Simulation summary

a-Ga-Zn-O (cation ratio Ga:Zn = 1:2), O atom (bonded to 1 Ga and 3 Zn; 3.61 Å from the defect) at interstitial H (charge +1; as a hydroxyl; nearest metals Zn at 2.3 Å, Zn at 2.4 Å, Ga at 2.5 Å, Zn at 2.5 Å and Zn at 2.5 Å)
functional: r2SCAN
remark: such values missed their lab check; a learned potential made the glass; the sign means little, as η is near 1
quadrupole coupling C_Q of ¹⁷O: -3.57 MHz
field-gradient asymmetry η: 0.99

Si2CN4 in Aea2, Si-site Mn
functional: HSE06
distance from the Mn atom to its nearest neighbour, N (charge -2): 2.00 Å
displacement of the Mn atom from the lattice site (charge -2): 0.33 Å

gas-phase dissociative electron attachment e⁻ + Mo(NtBu)F → MoF + NtBu⁻
functional: CCSD(T)//ωB97X-D3(BJ)
remark: not checked against measurements; some of this molecule's thresholds have a large triples correction
thermochemical threshold energy at 0 K: 4.82 eV

Ge, P interstitial, q = -1, n_def = 1 × 10²⁰ cm⁻³, no scattering by free carriers
functional: HSE06 (partly with r2SCAN force constants) + T-matrix and Boltzmann transport
remark: the same calculation in r2SCAN missed its lab check on dopants that give free carriers; rough, as its electronic state depends on the k-points; rough, as an atom is too loosely held to be harmonic
lattice thermal conductivity at 300 K (free paths limited by boundaries to 20 nm): 6.57 W/(m K)
lattice thermal conductivity at 300 K (free paths limited by boundaries to 100 nm): 12.1 W/(m K)
lattice thermal conductivity at 300 K (free paths limited by boundaries to 1000 nm): 20.0 W/(m K)